Simulation summary

N12 run on CaAu4In2 (space group I4/mmm, tetragonal) finished: formation enthalpy = -0.34 eV per atom